DFT results

* adjacent substitutional cobalt (on the molybdenum site) and oxygen (on the sulfur site) in free-standing monolayer 2H-MoS₂: rev-vdW-DF2 (remark: not checked against measurements) formation energy when neutral (from hcp Co, O2 gas, bcc Mo and α-S) 2.33 eV
* NH₂ substituting for Te in freestanding monolayer 2H-MoTe₂: DFT-HSE06 (remark: a lower bound, as the guest's own compounds aren't counted; not checked against measurements) neutral-defect formation energy (molybdenum-rich, N from gaseous N₂, H from gaseous H₂) 0.20 eV, neutral-defect formation energy (tellurium-rich, N from gaseous N₂, H from gaseous H₂) 0.70 eV